Crystal  Case  Theory  Remark  ΔBE(Al 2p3/2) vs. the substrate peak [eV]
amorphous Al2O3 surface with F at an areal density of 7.2 atoms/nm²  surface Al atom (bonded to 2 F and 2 O; 2.4 Å below the surface's top heavy atom)  HSE06 ΔSCF on r2SCAN+rVV10 geometries  its lab check passed, but had no case like this; one small patch, and a learned potential made the glass; the surface is metastable, as it has a lower form  0.76